Calculated properties

We ran a learned potential on Hf₃FeCo₂N (space group Fd-3m, no. 227) and found that its energy of the lowest competing structure found in a search relative to this crystal (both relaxed with a machine-learning potential, not DFT) is 138 meV per atom.
We ran a learned potential on Li₂AgF₆ (space group P4₂/mnm, no. 136) and found that its energy of the lowest competing structure found in a search relative to this crystal (both relaxed with a machine-learning potential, not DFT) is -31 meV per atom.